Calculated properties

non-crystalline InGaZnO4, reaction Zn-O + H2S → Zn-SH + H-O of one molecule with one Zn-O bond, one 1.92 Å bond taken as typical, Zn (attacked, 4 O neighbours) and O (leaving, 1 Ga, 1 Zn and 1 In neighbours at 110° and 113° to the bond) / PBE0-D3(BJ) on r2SCAN+rVV10 geometries (remark: not checked against measurements; a learned potential made the glass; other bonds change too; the search is unsure in glasses with a metal) / pre-reactive complex energy relative to the separated reactants (free molecule and empty glass): 3.70 eV
the reaction CNH* → NH* + C* on Pt(111) / harmonic transition-state theory on r2SCAN+rVV10//rev-vdW-DF2 (remark: the same calculation in rev-vdW-DF2 missed its lab check on barriers; the saddle has no imaginary mode on a rigid slab; a much lower path may exist) / log10 of the forward rate constant in s⁻¹ at 200 °C: -5.8 / log10 of the forward rate constant in s⁻¹ at 300 °C: -2.8 / log10 of the forward rate constant in s⁻¹ at 400 °C: -0.7 / common logarithm of the rate constant of the back reaction in s⁻¹ per site, at 300 °C and unit coverages: -3.4
Si monovacancy near the SiO2/Si(001) interface (model 3), 0.5 Å into Si from interface 1, 4-fold Si-coordinated site / HSE06 (remark: one site in one model; shallow levels aren't counted; includes a wider rearrangement of the stack) / Fermi-level-independent charge state within the band gap of Si: 0.00 e
ZnSe (F-43m), in tension along [110], other stresses relaxed / r2SCAN / minimum eigenvalue of the acoustic tensor at 22.5% tensile strain: 2.1 GPa
amorphous In-Zn-O with In:Zn = 1:1, Zn atom (with a share of the trapped electrons; neighbours O at 1.98, 2.01 and 2.03 Å; nearest metal In at 2.61 Å; 2.52 Å from the defect) at interstitial H (charge -1; as a hydroxyl; nearest metals Zn at 2.3 Å, In at 2.5 Å, Zn at 2.5 Å, Zn at 2.7 Å and In at 3.0 Å) / HSE06 ΔSCF on r2SCAN geometries (remark: not checked against measurements; a learned potential made the glass; it may ionize in a larger cell; metals trap two of the electrons, and in HSE06 such forms are almost never as stable as charge +1; includes a lasting rearrangement of the glass; without the cell's charged background, about 0.2 eV higher per unit of positive charge) / ΔBE(Zn 2p) relative to the Zn mean in the defect-free film: -0.34 eV
surface reaction SiHCl3* → SiHCl2* + Cl* over Si-terminated NiSi2(111) with a preadsorbed Cl density of 8.7 per nm², 1.15 nm² surface supercell / rev-vdW-DF2 (remark: this method missed its lab check on clean surfaces' barriers; the surface itself rearranges; the layer rearranges into a higher form than its reference, and a lower one may exist; an adsorbed state may be short-lived; the barrier may be too high, as the path starts above the reactants' lowest state) / reverse Ea relative to isolated adsorbed products: 0.98 eV
amorphous Ga-Zn-O with Ga:Zn = 5:1, Ga atom (bonded to 5 O; to 4 O without the defect; 2.39 Å from the defect) at interstitial H (charge +1; as a hydroxyl; nearest metals Ga at 2.4 Å, Ga at 2.4 Å, Ga at 2.8 Å, Zn at 2.9 Å and Ga at 3.0 Å) / r2SCAN (remark: such values missed their lab check; a learned potential made the glass; the sign means little, as η is near 1) / gallium-71 quadrupolar coupling C_Q: -10.7 MHz / η (EFG): 0.94
(0001)-oriented wurtzite Al0.67Sc0.33N between shorted (110)-oriented molybdenum electrodes, 8 cation planes thick, ordered alloy with zigzag chains of the rarer cation, bcc Mo strained to fit the film, abrupt single-domain model, with Sc in place of all the outermost cations at its top interface, polarized toward the top interface / PBEsol on r2SCAN+rVV10 geometries (remark: not checked against measurements) / internal electric field along the film normal (positive along the polarization): 6.5 MV/cm